YPt5Si3 (space group Cmcm, #63) by r²SCAN → formation energy per atom -0.89 eV/atom